monoclinic HfO2, Sc_{Hf}–W_{Hf} pair, charge 0, spin 1/2, about C1 symmetry, nucleus: O with 1 W at 1.92 Å and 2 Hf at 2.15 to 2.18 Å, 1.92 Å from the atom with the most spin by r²SCAN on HSE06 geometries (remark: in a test radical the isotropic part was over 25% off the all-electron value) -> ¹⁷O Fermi contact term -0.29 MHz, A_dip(¹⁷O) (A∥ = A_iso + 2A_dip) -5.56 MHz
alpha-Al2O3 in R-3c, C on O's site next to Ga on Al's site, charge +3, spin 1/2, about C1 symmetry, nucleus: O with 3 Al at 1.84 to 1.96 Å and 1 Ga at 1.91 Å, 2.58 Å from the atom with the most spin by DD-PBE0 on HSE06 geometries -> ¹⁷O Fermi contact term -17.9 MHz, A_dip(¹⁷O) (A∥ = A_iso + 2A_dip) -8.48 MHz, C_Q(¹⁷O) 3.20 MHz, ∫(ρ↑ − ρ↓) dV over the atom's Voronoi cell 0.046 electrons